## As1 Ga2 In2 P3 [Pmm2], uniaxial [100] strain of -2%
DFT-PBEsol results
electron effective mass m*: 0.06 m0

## Hf2 K1 La1 O6 [Amm2]
vdW-DF-cx results
electron effective mass m*: 0.61 m0

## Ge1 Hf1 O7 Sc2 [Cm]
DFT-r2SCAN results
electron effective mass m*: 1.74 m0

## Ge1 S6 Si2 [C222]
AM05 results
remark: doubtful
electron effective mass m*: 0.42 m0

## Hf1 O8 Ti2 Zr1 [Pm], uniaxial [001] strain of -2%
RPBE results
electron effective mass m*: 0.99 m0

## Cd7S6Se [R3m], -1.5% biaxial strain in the (0001) plane, other dimensions held
DFT-PBE results
electron effective mass m*: 0.11 m0

## O4 Si1 Sn1 [P2], uniaxial [100] strain of +1.5%
DFT-r2SCAN results
electron effective mass m*: 0.48 m0

## Zn4Sn2SiGeN8 [P1], -3% biaxial strain in the (001) plane
PW91 results
electron effective mass m*: 0.17 m0

## Cd1 O3 Zr1 [R3c]
DFT-PBEsol results
electron effective mass m*: 0.41 m0

## Mg2CdZnO4 [Imm2]
PBE+D3 results
electron effective mass m*: 0.21 m0

## Cu1 La1 O1 S1 [P4/nmm], under biaxial strain of +1.5% in the (110) plane, other dimensions fixed
DFT-PBE results
electron effective mass m*: 0.34 m0

## CsNaF2 [R-3m]
DFT-PBEsol results
electron effective mass m*: 0.42 m0

## Ge8 Si7 Sn1 [P4̄m2]
GLLB-SC results
electron effective mass m*: 0.30 m0

## CsScHf2O6 [P4/mmm]
DFT-PBE results
remark: doubtful
electron effective mass m*: 0.94 m0

## Cd1 S1 Se1 Zn1 [P3m1], under biaxial strain of +1.5% in the (0001) plane, other dimensions fixed
DFT-r2SCAN results
electron effective mass m*: 0.14 m0

## Ba1 O6 Sr1 Ti2 [P4mm], under biaxial strain of +3% in the (001) plane, other dimensions fixed
optB88-vdW results
electron effective mass m*: 0.66 m0